Formula	Case	Functional	Remark	Result
bare Pt(111) substrate	ordered monolayer of C6H6O (R-OH → RO* + ½ H2, R = phenyl), 4.28 molecules per nm², 2 per cell	BEEF-vdW on rev-vdW-DF2 geometries	this kind of calculation missed its lab check; such changes were mostly too negative	Φ_coated − Φ_uncoated -1.25 eV
clean (-111) surface of monoclinic ZrO2	ordered monolayer of the carboxylic acid C12H25NO2 (R-COOH → RCOO* + H*, R = 11-aminoundecyl, H* on a surface anion), 2.25 molecules per nm², 1 per cell	BEEF-vdW on rev-vdW-DF2 geometries	this kind of calculation missed its lab check; such changes were mostly too negative	work function shift ΔΦ on coating (vacuum-level step, excluding band bending) -0.61 eV
Si(111), with one OH on each top Si atom	ordered monolayer of the aminosilane C14H16F17NSi (O-H* + R-SiMe2(NMe2) → O-SiMe2R* + HNMe2, R = 1H,1H,2H,2H-perfluorodecyl), 2.61 molecules per nm², 1 per cell	BEEF-vdW on rev-vdW-DF2 geometries	this kind of calculation missed its lab check; such changes were mostly too negative	work function shift ΔΦ on coating (vacuum-level step, excluding band bending) 0.83 eV
bare tetragonal W2N(001), of the β-Mo2N type	ordered monolayer of the amine C4H11N (R-NH2 → RNH2*, R = butyl), 5.46 molecules per nm², 1 per cell	BEEF-vdW on rev-vdW-DF2 geometries	this kind of calculation missed its lab check; such changes were mostly too negative; its size may be too small, as electrons can leak through the layer	Φ_coated − Φ_uncoated -2.22 eV
bare rutile SnO2(110)	ordered monolayer of the carboxylic acid C12H24O2 (R-COOH → RCOO* + H*, R = undecyl, H* on a surface anion), 2.33 molecules per nm², 1 per cell	r2SCAN+rVV10 on rev-vdW-DF2 geometries	this kind of calculation missed its lab check; sensitive to the slab's thickness; such changes were mostly too negative	work function shift ΔΦ on coating (vacuum-level step, excluding band bending) -2.05 eV
bare Ti(0001) substrate	ordered monolayer of the thiol C6H6S (R-SH → RS* + ½ H2, R = phenyl), 3.85 molecules per nm², 2 per cell	optB88-vdW on rev-vdW-DF2 geometries	this kind of calculation missed its lab check; r2SCAN+rVV10's magnetism here may be an artefact; such changes were mostly too negative; noisy by about 0.05 eV; a ring has leant over, and binds through its carbons; a packing with broken molecules is lower, so the layer may not last; without spin, though the layer may be magnetic	Φ_coated − Φ_uncoated -1.41 eV
bare Ru(10-10)	ordered monolayer of the thiol C4H10S (R-SH → RS* + ½ H2, R = butyl), 4.36 molecules per nm², 1 per cell	rev-vdW-DF2	this kind of calculation missed its lab check; such changes were mostly too negative	Φ_coated − Φ_uncoated -1.11 eV
bare TiC(100)	ordered monolayer of the carboxylic acid C5H10O2 (R-COOH → RCOO* + ½ H2, R = butyl), 3.57 molecules per nm², 1 per cell	optB88-vdW on rev-vdW-DF2 geometries	this kind of calculation missed its lab check; such changes were mostly too negative; noisy by about 0.05 eV	Φ_coated − Φ_uncoated -0.30 eV
bare Ir(111) substrate	ordered monolayer of the alcohol C12H26O (R-OH → RO* + ½ H2, R = dodecyl), 4.49 molecules per nm², 2 per cell	rev-vdW-DF2	this kind of calculation missed its lab check; such changes were mostly too negative	Φ_coated − Φ_uncoated -1.51 eV
bare wurtzite ZnO(10-10)	ordered monolayer of the phosphonic acid C11H23O3P (R-PO(OH)2 → RPO3H* + H*, R = undec-10-enyl, H* on a surface anion), 2.39 molecules per nm², 2 per cell	optB88-vdW on rev-vdW-DF2 geometries	this kind of calculation missed its lab check; such changes were mostly too negative; protons moved, so the layer isn't quite the equation's product	work function shift ΔΦ on coating (vacuum-level step, excluding band bending) 0.03 eV
bare GaN(10-10)	ordered monolayer of the sulfonic acid C18H38O3S (R-SO3H → RSO3* + H*, R = octadecyl, H* on a surface anion), 4.06 molecules per nm², 2 per cell	rev-vdW-DF2	this kind of calculation missed its lab check; such changes were mostly too negative	work function shift ΔΦ on coating (vacuum-level step, excluding band bending) -0.10 eV
bare CoSi2(111), ending in a Si-Co-Si trilayer	ordered monolayer of the carboxylic acid C5H10O2 (R-COOH → RCOO* + ½ H2, R = butyl), 3.28 molecules per nm², 2 per cell	rev-vdW-DF2	this kind of calculation missed its lab check; such changes were mostly too negative	Φ_coated − Φ_uncoated -2.15 eV
bare Ni(111)	ordered monolayer of the alcohol C4H10O (R-OH → RO* + ½ H2, R = butyl), 5.5 molecules per nm², 2 per cell	r2SCAN+rVV10 on rev-vdW-DF2 geometries	this kind of calculation missed its lab check; such changes were mostly too negative	Φ_coated − Φ_uncoated -1.94 eV
clean alpha-Al2O3 (1-102)	ordered monolayer of the thiol C18H38S (R-SH → RS* + H*, R = octadecyl, H* on a surface anion), 4.11 molecules per nm², 1 per cell	BEEF-vdW on rev-vdW-DF2 geometries	this kind of calculation missed its lab check; such changes were mostly too negative	work function shift ΔΦ on coating (vacuum-level step, excluding band bending) 0.32 eV
bare NiAl(110)	ordered monolayer of the phosphonic acid C10H6F17O3P (R-PO(OH)2 → RPO3H* + ½ H2, R = 1H,1H,2H,2H-perfluorodecyl), 2.89 molecules per nm², 1 per cell	rev-vdW-DF2	this kind of calculation missed its lab check; such changes were mostly too negative	Φ_coated − Φ_uncoated -0.07 eV
bare Ta(110) substrate	ordered monolayer of the alkyne C14H26 (R-C≡CH → RCC* + ½ H2, R = dodecyl), 5.21 molecules per nm², 2 per cell	BEEF-vdW on rev-vdW-DF2 geometries	this kind of calculation missed its lab check; such changes were mostly too negative	Φ_coated − Φ_uncoated -0.83 eV
bare Pd(111) substrate	ordered monolayer of the phosphonic acid C4H11O3P (R-PO(OH)2 → RPO3H* + ½ H2, R = butyl), 4.36 molecules per nm², 2 per cell	r2SCAN+rVV10 on rev-vdW-DF2 geometries	this kind of calculation missed its lab check; r2SCAN+rVV10's magnetism here may be an artefact; such changes were mostly too negative	Φ_coated − Φ_uncoated -1.10 eV
bare hexagonal La2O3(0001)	ordered monolayer of the thiol C4H10S (R-SH → RS* + H*, R = butyl, H* on a surface anion), 4.99 molecules per nm², 2 per cell	rev-vdW-DF2	this kind of calculation missed its lab check; such changes were mostly too negative; includes a rearrangement of the surface	work function shift ΔΦ on coating (vacuum-level step, excluding band bending) -0.07 eV
clean Ta-terminated θ-TaN(0001)	ordered monolayer of the thiol C4H10S (R-SH → RS* + ½ H2, R = butyl), 3.84 molecules per nm², 2 per cell	BEEF-vdW on rev-vdW-DF2 geometries	this kind of calculation missed its lab check; such changes were mostly too negative	Φ_coated − Φ_uncoated -1.80 eV
bare Rh(111) substrate	ordered monolayer of the phosphonic acid C7H9O3P (R-PO(OH)2 → RPO3H* + ½ H2, R = benzyl), 4.6 molecules per nm², 2 per cell	r2SCAN+rVV10 on rev-vdW-DF2 geometries	this kind of calculation missed its lab check; such changes were mostly too negative	Φ_coated − Φ_uncoated -1.77 eV
bare Nb(110) substrate	ordered monolayer of the phosphonic acid C18H39O3P (R-PO(OH)2 → RPO3H* + ½ H2, R = octadecyl), 5.21 molecules per nm², 2 per cell	r2SCAN+rVV10 on rev-vdW-DF2 geometries	this kind of calculation missed its lab check; such changes were mostly too negative	Φ_coated − Φ_uncoated -2.58 eV
bare rutile TiO2(110)	ordered monolayer of the phosphonic acid C12H24F3O3P (R-PO(OH)2 → RPO3H* + H*, R = 12,12,12-trifluorododecyl, H* on a surface anion), 3.49 molecules per nm², 2 per cell	BEEF-vdW on rev-vdW-DF2 geometries	this kind of calculation missed its lab check; sensitive to the slab's thickness; such changes were mostly too negative; protons moved, so the layer isn't quite the equation's product	work function shift ΔΦ on coating (vacuum-level step, excluding band bending) -0.46 eV
OH-saturated 4H-SiC(0001), each outermost Si carrying one OH	ordered monolayer of the aminosilane C15H35NSi (O-H* + R-SiMe2(NMe2) → O-SiMe2R* + HNMe2, R = undecyl), 2.04 molecules per nm², 1 per cell	r2SCAN+rVV10 on rev-vdW-DF2 geometries	this kind of calculation missed its lab check; on the hexagonally stacked one of this polytype's two terraces; such changes were mostly too negative; the uncoated slab has two close forms, which differ in work function	work function shift ΔΦ on coating (vacuum-level step, excluding band bending) 0.06 eV
bare Ag(111) substrate	ordered monolayer of the phosphonic acid C11H23O3P (R-PO(OH)2 → RPO3H* + ½ H2, R = undec-10-enyl), 3.97 molecules per nm², 2 per cell	BEEF-vdW on rev-vdW-DF2 geometries	this kind of calculation missed its lab check; such changes were mostly too negative	Φ_coated − Φ_uncoated -0.04 eV